AsI$_5$Na$_2$ (space group #8); r2SCAN+rVV10; electron occupation of the 4s subshell per arsenic atom: 2.0; mean energy of the filled arsenic 4s states measured from the valence band edge: -10.14 eV; electron occupation of the 4p subshell per arsenic atom: 2.7; electron occupation of the 5p subshell per iodine atom: 5.3; mean energy of the filled iodine 5p states measured from the valence band edge: -1.36 eV
potassium heptafluorotantalate (space group #62); r²SCAN; electron occupation of the 3p subshell per potassium atom: 6.0; mean energy of the filled potassium 3p states measured from the valence band edge: -9.10 eV; electron occupation of the 5d subshell per tantalum atom: 2.0; mean energy of the filled tantalum 5d states measured from the valence band edge: -3.32 eV; electron occupation of the 2p subshell per fluorine atom: 5.6; mean energy of the filled fluorine 2p states measured from the valence band edge: -1.63 eV
AcCsGeO$_4$ (space group #11); r²SCAN; electron occupation of the 4s subshell per germanium atom: 0.5; mean energy of the filled germanium 4s states measured from the valence band edge: -5.74 eV; electron occupation of the 4p subshell per germanium atom: 1.0; mean energy of the filled germanium 4p states measured from the valence band edge: -2.98 eV; electron occupation of the 2p subshell per oxygen atom: 5.0; mean energy of the filled oxygen 2p states measured from the valence band edge: -1.37 eV
Cs$_2$IrO$_6$Rb (space group #225); r²SCAN; electron occupation of the 2p subshell per oxygen atom: 4.8; mean energy of the filled oxygen 2p states measured from the valence band edge: -1.71 eV
Pt$_4$ScSi$_2$Y (space group #38); r²SCAN; electron occupation of the 3p subshell per silicon atom: 2.9; band center ε_3p − E$_F$ of occupied Si states: -4.63 eV
Fe$_8$HfNb$_3$ (space group #156); r²SCAN; electron occupation of the 5d subshell per hafnium atom: 3.2; band center ε_5d − E$_F$ of occupied Hf states: -2.55 eV; electron occupation of the 4d subshell per niobium atom: 4.3; band center ε_4d − E$_F$ of occupied Nb states: -2.34 eV; electron occupation of the 3d subshell per iron atom: 6.7; band center ε_3d − E$_F$ of occupied Fe states: -2.67 eV
Y2Ti2SiO9 (space group C2/m); r²SCAN; electron occupation of the 2p subshell per oxygen atom: 5.0; mean energy of the filled oxygen 2p states measured from the valence band edge: -2.12 eV
NaZn(OH)3·3H2O (space group P-1); r2SCAN+rVV10; electron occupation of the 3d subshell per zinc atom: 9.9; mean energy of the filled zinc 3d states measured from the valence band edge: -3.61 eV; electron occupation of the 2p subshell per oxygen atom: 5.1; mean energy of the filled oxygen 2p states measured from the valence band edge: -2.88 eV; electron occupation of the 1s subshell per hydrogen atom: 0.3; mean energy of the filled hydrogen 1s states measured from the valence band edge: -6.16 eV
Ag$_2$AlCaGa (space group #44); r²SCAN; electron occupation of the 4d subshell per silver atom: 9.8; band center ε_4d − E$_F$ of occupied Ag states: -5.26 eV; electron occupation of the 4s subshell per gallium atom: 1.3; band center ε_4s − E$_F$ of occupied Ga states: -6.59 eV; electron occupation of the 4p subshell per gallium atom: 2.8; band center ε_4p − E$_F$ of occupied Ga states: -2.58 eV
O$_8$P$_2$Rb$_2$U (space group #147); r2SCAN+U; electron occupation of the 4p subshell per rubidium atom: 6.0; mean energy of the filled rubidium 4p states measured from the valence band edge: -10.56 eV; electron occupation of the 6d subshell per uranium atom: 1.4; mean energy of the filled uranium 6d states measured from the valence band edge: -5.61 eV; electron occupation of the 5f subshell per uranium atom: 2.7; mean energy of the filled uranium 5f states measured from the valence band edge: -1.02 eV
Ti3NbSn2C2 (space group P3m1); r²SCAN; electron occupation of the 5p subshell per tin atom: 2.8; band center ε_5p − E$_F$ of occupied Sn states: -3.72 eV; electron occupation of the 2p subshell per carbon atom: 3.3; band center ε_2p − E$_F$ of occupied C states: -4.00 eV
Na3ScNp2S6 (space group C2/m); r²SCAN; electron occupation of the 3d subshell per scandium atom: 1.6; electron occupation of the 6d subshell per neptunium atom: 2.0; electron occupation of the 5f subshell per neptunium atom: 4.2; mean energy of the filled neptunium 5f states measured from the valence band edge: -0.77 eV; electron occupation of the 3p subshell per sulfur atom: 4.8; mean energy of the filled sulfur 3p states measured from the valence band edge: -3.43 eV